Computed values

Formula, Symmetry, System, measured, Theory, Remark, Result
β-NaS, "P63/mmc, hexagonal", -, -, BLYP, -, hole mass (harmonic mean over directions) 1.004 m_e
AlCl3, "C2/m, monoclinic", -, -, PBE+D3, -, hole mass (harmonic mean over directions) 1.589 m_e
6H-SiC, P63mc, "+1.6% biaxial strain in the (0001) plane, other dimensions held", "unstrained SiC (6H, P63mc): hole mass = 1 m_e (single overall value)", GFN1-xTB (tight binding), doubtful: the result may have an error that comes from the set-up or the analysis, hole mass (harmonic mean over directions) 0.880 m_e
ordered Ge1.5Si1.5N4, "P-6, hexagonal", -, -, LAK, doubtful, hole mass (harmonic mean over directions) 6.155 m_e
ordered GeTe0.5Se0.5, "Pmc21, orthorhombic", -, -, GLLB-SC, -, hole mass (harmonic mean over directions) 0.532 m_e
cubic CaZrO3, Pm-3m, on the lattice of SrZrO3, -, revPBE, doubtful, hole mass (harmonic mean over directions) 1.365 m_e
ZnSc2SiO6, "P-6m2, hexagonal", -, -, RPBE, -, hole mass (harmonic mean over directions) 1.045 m_e
TaSbO5, Cmcm, -, -, mBJ, -, hole mass (harmonic mean over directions) 2.961 m_e
α-quartz SiO2, P3221, -, -, mBJ, doubtful, hole mass (harmonic mean over directions) 4.029 m_e
ordered W0.5Mo0.5S2, "Pm, monoclinic", (001) plane strained biaxially by +2.25%, -, r²SCAN, -, hole mass (harmonic mean over directions) 0.558 m_e
Ti2SnBa3O9, "Amm2, orthorhombic", -, -, PBE+U, doubtful, hole mass (harmonic mean over directions) 1.159 m_e
ordered Ga0.625Al0.375N, "P3m1, trigonal", -1% axial strain in the [1-100] direction, -, PBEsol, -, "hole mass (harmonic mean over directions) 0.667 m_e; energy relative to the unstrained cell 1.063 meV/atom; uniaxial stress, positive in tension -2.998 GPa"
ordered Hf0.5Ti0.5O2, "I41md, tetragonal", (001) plane strained biaxially by +2.25%, -, PBE, -, hole mass (harmonic mean over directions) 4.370 m_e
ZrPbO3, "P4mm, tetragonal", -, -, PBEsol, -, hole mass (harmonic mean over directions) 0.564 m_e
Sc2Ge2Te5, "P-3m1, trigonal", -, -, rev-vdW-DF2, -, hole mass (harmonic mean over directions) 0.762 m_e
ZrSrO3, "P4mm, tetragonal", -, -, PBEsol, doubtful, hole mass (harmonic mean over directions) 1.624 m_e
Zn3STe2, "C222, orthorhombic", (001) plane strained biaxially by -1.2%, -, PBE, -, "hole mass (harmonic mean over directions) 0.233 m_e; energy relative to the unstrained cell 1.671 meV/atom; mean in-plane stress, positive in tension -0.811 GPa"
TiSnBa2O6, "P4/mmm, tetragonal", (110) plane strained biaxially by +1%, -, PBEsol, doubtful, hole mass (harmonic mean over directions) 1.160 m_e
ordered Mg0.25Cd0.5Zn0.25Te, "Cm, monoclinic", -, -, PBEsol, -, hole mass (harmonic mean over directions) 0.246 m_e
B2AlP2Sb, "P3m1, trigonal", -, -, revPBE, -, hole mass (harmonic mean over directions) 0.281 m_e
ZnCd2Te3, "I-4m2, tetragonal", -3% axial strain in the [001] direction, -, LDA, -, "hole mass (harmonic mean over directions) 0.176 m_e; energy relative to the unstrained cell 2.386 meV/atom; uniaxial stress, positive in tension -0.780 GPa"
Cu2InAlO4, P-3m1, -, -, LDA, doubtful, hole mass (harmonic mean over directions) 1.111 m_e
alpha-SnSe, -, -, "hole mass = 0.15 m_e (orthorhombic, distorted NaCl)", r²SCAN, "doubtful: the k-points may have missed a band edge, or a crossing of bands", hole mass (harmonic mean over directions) 0.251 m_e
ordered Ge0.5Sn0.5Si2N4, "P1, triclinic", +1.2% axial strain in the [100] direction, -, PBEsol, doubtful, hole mass (harmonic mean over directions) 1.323 m_e